interstitially incorporated C close to where the SiO2 film meets the 4H-SiC(11-20) substrate, defect bonded to 1 O and 1 Si at q = +2 and to 1 O and 2 Si at q = -2, located in amorphous SiO2 2.2 Å from interface 1; HSE06 hybrid DFT (remark: one site in one model); total spin magnetization in charge state -2 0.00 μ_B; minimum bond length at the C atom (C–O bond), charge state -2 1.408 Å; IAO atomic charge of C for the defect in charge state -2 -0.70 e; maximum on-site spin moment from Hirshfeld partitioning, on C, charge state -2 0.10 μ_B
interstitial H near the a-SiO2/a-InGaZnO4 interface, 1.0 Å inside a-InGaZnO4 from interface 1, coordinated by 1 O (q = +1) or 2 Ga (q = -1); HSE06 hybrid DFT (remark: one site in one model); total spin magnetization in charge state 0 1 μ_B; IAO atomic charge of H for the defect in charge state 0 0.01 e; maximum on-site spin moment from Hirshfeld partitioning, on H, charge state 0 0.46 μ_B